amorphous Ga-Zn oxide (Ga:Zn = 5:1), H atom (no metal; nearest O at 2.75 and 2.83 Å; H at 0.746 Å) at an O vacancy with two H 2.3 and 2.4 Å away (charge +1; as H2; the missing O was bonded to 3 Ga; the metals nearest to the vacant site are Ga at 1.7 Å, Ga at 2.6 Å, Ga at 2.8 Å, Ga at 2.9 Å and Ga at 3.4 Å)
functional: LAK on r²SCAN geometries
remark: not checked against measurements; a learned potential made the glass; this form is never the stable one in HSE06
Fermi contact term of the ¹H hyperfine interaction: 4.2 MHz
principal hyperfine parameter Aii of ¹H (smallest in magnitude): 1.2 MHz
A_mid(¹H) (hyperfine principal value of intermediate magnitude): 2.7 MHz
strongest principal hyperfine coupling to the hydrogen-1 nucleus: 8.6 MHz

a regular Hf atom (as a self-trapping site) near the interface of HfO2/nitrided SiO2 on Si(001), 0.5 Å into the amorphous SiO2 from interface 3, the second interface of SiO2 with HfO2, at a site bonded to 2 N + 3 O, Fermi level at the VBM of Si
functional: r2SCAN meta-GGA
remark: one site in one model; not checked against measurements
formation energy for charge 0 with the neutral as-built site as zero: 0.00 eV

polar Pca2₁ phase of HfO2 with 6.25 cat.% Ba and compensating vacancies on 3.12% of O sites, 0% biaxial strain relative to the polar phase's (111) plane, lowest-energy orientation for this phase, one Hf30Ba2O62 SQS cell
functional: GGA-PBEsol
remark: not checked against measurements
calculated Eg (counting any defect levels): 3.81 eV

an extra C atom in amorphous Mo2C, in one cell, at the most stable site, with nearby atoms Mo 2.12, Mo 2.13, Mo 2.17, Mo 2.19, Mo 2.26, Mo 2.34 Å away
functional: r2SCAN meta-GGA
remark: a most stable site has a host atom moved to another place, and a lower one may have been missed; a learned potential made the glass
QTAIM charge on C: -1.35 e
approximate V̄_C per atom: 2.9 Å^3
max. host atom displacement (C moves most): 2.43 Å

TiSi2 (titanium disilicide) in Cmcm, Rh replacing Ti (RhTi), chemical-potential range limited by precipitation of the pure elements or by vacancies forming spontaneously, without other compounds as competing phases
functional: RPBE on r²SCAN geometries
remark: not checked against measurements
heat of solution of bulk rhodium at the Ti-rich limit: 1.47 eV
heat of solution of bulk rhodium at the Si-rich limit: 0.09 eV

isolated Ni adatom on Ti(0001) under 1.5% biaxial compressive strain
functional: GGA-PBEsol
remark: the program warned about an electronic state
nearest Ti neighbor distance in the transition-state geometry of the most favorable hop: 2.29 Å
elevation above the unadsorbed surface's outermost atom at the activated state of the easiest hop: 1.65 Å
adatom spin moment magnitude (Hirshfeld) at the lowest-barrier hopping saddle point: 0.01 Bohr magnetons

(100) facet of LiF, ligand transfer F* + Zn(C2H5)2 → C2H5* + ZnF(C2H5), which hands C2H5 to a top Li atom (originally bonded to 5 F), 1.18 nm² supercell
functional: rev-vdW-DF2//r²SCAN+rVV10
remark: r2SCAN+rVV10 missed its lab check on barriers; no saddle was found
energy barrier from the adsorbed state: 2.85 eV

unpassivated Cu2O(111) surface, etch step CH2F2(g) → CH2F (on 1 Cu) + F (on 1 Cu), with the surface's Cu-Cu and Cu-Cu formed (CH2F2 breaking its C-F bond), cell area 1.24 nm²
functional: RPBE//r²SCAN+rVV10
remark: not checked against measurements; the surface is metastable, as it has a lower form
E_ads = E(surface + reactant) − E(surface) − E(reactant): 0.14 eV
reaction energy ΔEr (product relative to isolated reactants): 0.91 eV

m-HfO2 (-111) slab in vacuum (P21/c, 6 cation layers), 2 H2O per face per 44 Å² cell, with 2 Gd substituting Hf and 1 O vacancy in the same cell, dopants in the first cation layer
functional: r²SCAN+rVV10
remark: this method missed its lab check
dopant segregation energy relative to the middle of the slab (negative = favorable): -1.027 eV per Gd

SiC (silicon carbide) in P6_3mc, 6H, relaxed (pure) shear in the (0001)[1-100] system
functional: r2SCAN meta-GGA
bond distance r_Si–C (bond with the largest elongation, shear strain 17.5%): 1.966 Å
bond distance r_Si–C (bond with the largest elongation, shear strain 21%): 1.990 Å
bond distance r_Si–C (bond with the largest elongation, shear strain 24.5%): 2.019 Å
bond distance r_Si–C (bond with the largest elongation, shear strain 26.2%): 2.042 Å
bond distance r_Si–C (bond with the largest elongation, shear strain 26.7%): 2.047 Å

near-interface regular Si-Si bond in Si4O5N2 on Si(001), 1.0 Å into the Si from interface 1, total charge 0, reaction: Si-Si + H2S → Si-SH + H-Si
functional: r²SCAN+rVV10
remark: one path at one site in one model; not checked against measurements
initial-state energy relative to the isolated neutral site and gas-phase H2S: -0.38 eV
apparent activation energy relative to the separated neutral site and gas-phase H2S: 1.22 eV
ΔEFS vs. neutral site + H2S(g): 0.26 eV

pre-reactive complex for gas-phase ligand exchange between Ir(CH2CHCH2)(CO)3 and Zn(C2H5)2 to form Ir(C2H5)(CO)3 and Zn(CH2CHCH2)(C2H5), total electron spin 0
functional: PBE0-D3(BJ)//ωB97X-D3(BJ)
remark: not checked against measurements
enthalpy relative to the separated reactants at 298 K: -13.8 kJ mol⁻¹

bare Rh(111), N atom (bonded to 2 C and Hf) of intact adsorbed HfCp(NMe2)3, coverage 1.01 per nm²
functional: RPBE ΔSCF on r²SCAN+rVV10 geometries
remark: not checked against measurements; partly dissociated, with a bond stretched by over 18%; the hole is probably overscreened in this small cell; a charge-transfer final state, so the main line may lie higher
core-level N 1s binding-energy shift (relative to N bonded to 2 C and Hf in gaseous HfCp(NMe2)3, a mean over 3 such atoms, after adding the adsorbate-free surface's work function): 0.24 eV

gas-phase reaction W(OH)2Br3 + H2O → W(OH)3Br2 + HBr
functional: PBE0-D3(BJ)//ωB97X-D3(BJ)
remark: the same calculation in ωB97M-V missed its lab check on activation energies; the saddle lies below the separated products; strong spin-orbit coupling is left out
enthalpy barrier at 298 K with respect to the free reactants on the doublet potential energy surface: 8.6 kJ mol⁻¹

non-defect Hf-O bond near the interface of a-SiO2 covered by a-HfO2, 0.9 Å into the amorphous HfO2 from interface 2, total charge 0, reaction: Hf-O + H2 → Hf-H + H-O
functional: r²SCAN+rVV10 + transition-state theory with a kT/h prefactor
remark: one path at one site in one model; the bonds that change differ from those named; not checked against measurements
log10 kf (kf in s⁻¹, ZPE-corrected) at 125 °C: -5.3
log10 kf (kf in s⁻¹, ZPE-corrected) at 400 °C: 2.3
log10 of the backward rate constant in s⁻¹, including ZPE correction, at 125 °C: 6.8
log10 of the backward rate constant in s⁻¹, including ZPE correction, at 400 °C: 9.5

bixbyite scandium oxide, Ru replacing Sc (RuSc), at the 8a Wyckoff position with 6 O nearest neighbours, average distance 2.12 Å
functional: r²SCAN with HSE06 band edges
remark: not converged with the cell's size; less sure for a partly filled d or f shell; a charge may not be stable; an unsure finite-size correction; the carriers may be the host's own; the host's gap may be too narrow
ε(4+/3+) − Ev: 0.02 eV
Ec − ε(4+/3+): 5.67 eV

O vacancy with 2 N in place of 2 O beside it near the interface of amorphous Al2O3 on β-Ga2O3(-201), 1.1 Å into β-Ga2O3 from interface 1
functional: HSE06 hybrid DFT
remark: one site in one model; this method missed its lab check
Fermi contact coupling of 14N at the atom carrying the most spin, charge state -1: 23.4 MHz

a bilayer of MoSSe (S-Mo-Se from the bottom) on MoSSe (Se-Mo-S from the bottom) in AbA AbA stacking, under a vertical pressure of 4 GPa, sites lettered from the bottom, anions in capitals
functional: DFT-LDA
remark: not checked against measurements
relative stacking enthalpy (AbA BcB set to zero): 229.96 meV per unit cell
vdW gap d_vdW (atomic plane to atomic plane): 3.225 Å

reaction Ru(C6H6)(tmm)* → Ru(CH2C(CH)CH2)(C6H6)* + H* on Ru(0001) precovered with 10.1 O per nm², 1.59 nm² cell, tmm: trimethylenemethane
functional: harmonic transition-state theory on rev-vdW-DF2
remark: this method missed its lab check on clean surfaces' barriers; may be too fast, as any rise to the separated fragments isn't counted
log₁₀ of the forward rate constant kf (s⁻¹) at 200 °C: 3.1
log₁₀ of the forward rate constant kf (s⁻¹) at 300 °C: 4.9
log₁₀ of the forward rate constant kf (s⁻¹) at 400 °C: 6.2

acid hydrolysis of the Si–O bond in the low-k organosilicate cluster model Si(OSiH3)2(CH3)-OSiH3 by aqueous H3O⁺, associative alternative to the lowest reaction path identified, at 1 M etchant with 3 more explicit waters
functional: r²SCAN-D4/SMD//B3LYP-D4
remark: this method missed its lab check; probably too high, as the hydronium must stay beside the bond
Gibbs energy of activation at 25 °C taken as the largest increase from the reactants or any preceding minimum: 98.1 kJ mol⁻¹

α-cristobalite SiO2(101) slab with 4.9 single Si–OH groups per square nanometer of surface, reaction O-Pd(acac)* + HCOOH → O-Pd(O2CH)* + Hacac (co-reactant's ligand exchange; following O-H* + Pd(acac)2 → O-Pd(acac)* + Hacac; the grafted Pd is bonded to one O and one OH of the surface), cell area 1.63 nm²
functional: transition-state theory on r²SCAN+rVV10
remark: this method missed its lab check on barriers; the products lie above the transition state
lg(r/s⁻¹) per vacant site for reaction from the gas phase at 200 °C and 1 Torr: -2.7
lg(r/s⁻¹) per vacant site for reaction from the gas phase at 300 °C and 1 Torr: -2.1
lg(r/s⁻¹) per vacant site for reaction from the gas phase at 400 °C and 1 Torr: -1.6
log_10 k(100 °C) for barrier crossing by the adsorbed reactant (k in s⁻¹): -4.0
log_10 k(200 °C) for barrier crossing by the adsorbed reactant (k in s⁻¹): -0.4
log_10 k(300 °C) for barrier crossing by the adsorbed reactant (k in s⁻¹): 1.9

amorphous In-Ga-Zn oxide (In:Ga:Zn = 5:1:3), O atom (bonded to 1 In, 1 Ga and 1 Zn; 2.99 Å from the defect) at interstitial H (charge -1; as a hydroxyl; nearest metals Zn at 2.6 Å, In at 2.6 Å, Ga at 2.6 Å, Zn at 2.6 Å and Ga at 2.7 Å)
functional: LAK on r²SCAN geometries
remark: such values missed their lab check; a learned potential made the glass; it may ionize in a larger cell; metals trap two of the electrons, and in HSE06 such forms are almost never as stable as charge +1; includes a lasting rearrangement of the glass
¹⁷O quadrupolar coupling constant C_Q: 4.67 MHz

bimolecular metathesis of gaseous SiH(CH3)2(N(CH3)2) and BH3 to gaseous SiH2(CH3)(N(CH3)2) and BH2CH3
functional: transition-state theory with Eckart tunneling on ωB97M-V//ωB97X-D3(BJ)
remark: not checked against measurements; the pair may be trapped as a complex
high-pressure-limit log₁₀(reaction efficiency per collision) at 100 °C: -10.4
high-pressure-limit log₁₀(reaction efficiency per collision) at 200 °C: -9.3
high-pressure-limit log₁₀(reaction efficiency per collision) at 300 °C: -8.6
high-pressure-limit log₁₀(reaction efficiency per collision) at 400 °C: -8.1

adsorbate-free Ge(100) with tilted dimers in a p(2×2) arrangement, band of the rock of CH3 bonded to N (the 2nd highest in wavenumber of 3 such; 4 modes per cell) at the reacting site after the step Hf(NMe2)4 → Hf(NMe2)3* + NMe2*, 1.3 nm² surface cell
functional: rev-vdW-DF2
remark: not checked against measurements; the product may have lower forms
infrared intensity per cell for polarization perpendicular to the surface: 8.1 km/mol

reaction Ti(N(CH3)2)2Cl2* → Ti(N(CH3)2)2Cl* + Cl* on Al-terminated Al3Ti(110) precovered with 8.6 C per nm², supercell area of 1.4 nm²
functional: harmonic transition-state theory on rev-vdW-DF2
remark: this method missed its lab check on clean surfaces' barriers; the surface itself rearranges; the layer rearranges into a lower form than its reference; it may split as it lands; the layer has a lower arrangement that the search missed; the barrier may be too high, as the path starts above the reactants' lowest state; counts from the reactant's rearranged layer; may include a further rebuilding of the surface; the barrier may be too low, as DFT didn't follow the whole path
log₁₀ of the forward rate constant kf (s⁻¹) at 200 °C: 7.5
log₁₀ of the forward rate constant kf (s⁻¹) at 300 °C: 8.4
log₁₀ of the forward rate constant kf (s⁻¹) at 400 °C: 9.1

near-interface Ti_Si in SiO2/4H-SiC (polar faces), 1.3 Å deep in 4H-SiC from interface 2, SiO2 on the (000-1) C face, 4-fold C-coordinated site
functional: HSE06 hybrid DFT
remark: one site in one model
net spin moment of the cell at charge 0: 0.00 Bohr magnetons
distance from the Ti atom to its nearest bonded neighbor, C, in the 0 charge state: 1.991 Å
IAO charge of the Ti atom, charge state 0: 1.24 e

(10-14) CoCl2 with one additional CoCl2 unit, reaction Co* + 2 Cl* + THF(g) → CoCl2(THF)(g) at the added Co atom (originally bonded to 4 Cl), 1.49 nm² supercell
functional: RPBE//r²SCAN+rVV10
remark: not checked against measurements; its electronic state is in doubt
overall reaction energy, normalized per atom removed: -0.20 eV

wurtzite aluminum nitride in P6_3mc, Zn-vacancy pair (ZnAl–VN), charge +1, spin 1/2, about Cs symmetry, nucleus: Al with 4 N at 1.87 to 1.92 Å, 2.99 Å from the atom with the most spin, mean of 2 alike
functional: HSE06 hybrid DFT
spin density integrated over the atom's Voronoi cell: 0.004 electrons
site-projected net spin of s character (PAW sphere): 0.001 electrons
l = 1 component of the spin population in the atom's PAW sphere: 0.001 electrons

amorphous In-Zn mixed oxide with a molar In-to-Zn ratio of 1:3, In atom (bonded to 6 O at 2.05 to 2.43 Å), melt-quench model no. 6, without defects
functional: LAK on r²SCAN geometries
remark: such values missed their lab check, which had only other elements; a learned potential made the glass; the sign means little, as η is near 1
¹¹⁵In quadrupole coupling C_Q (eQV_zz/h): -205 MHz

gaseous AgBr, name: silver monobromide
functional: binary-encounter-Bethe (BEB) theory on G0W0 levels//ωB97X-D3(BJ)
remark: not checked against measurements
σ_ion (total, electron impact, 70 eV): 10.5 Å²
σ_ion (total, electron impact, 100 eV): 10.1 Å²
σ_ion (total, electron impact, 200 eV): 8.03 Å²
σ_ion (total, electron impact, 500 eV): 4.79 Å²
σ_ion (total, electron impact, 1000 eV): 2.93 Å²

cleavage of MoO2Cl2* into MoOCl2* + O* on a Mo3Si(110) slab terminated by Si and pre-covered by 3.7 N(CH3)2 per nm², supercell area of 1.35 nm²
functional: rev-vdW-DF2
remark: the layer rearranges into a higher form than its reference, and a lower one may exist; the search may have missed a lower arrangement of the layer
molybdenum-oxygen distance in the activated complex (bond being broken): 2.66 Å
imaginary frequency of the transition state (magnitude, rigid slab): 187 1/cm
net Bader charge of the adsorbate at the transition state: -2.82 e
ΔZPE‡ (forward): -0.03 eV

substitutional Cl on the O site in amorphous In-Zn-O (In:Zn = 5:1), in place of an O atom that had three In nearest neighbors at 2.04, 2.07 and 2.11 Å
functional: DD-PBE0
remark: a learned potential made the glass; not checked against measurements; one site in one model; one of its charges may have a lower form; it settled at another place or with other bonds
Ec − ε(+/-): -1.87 eV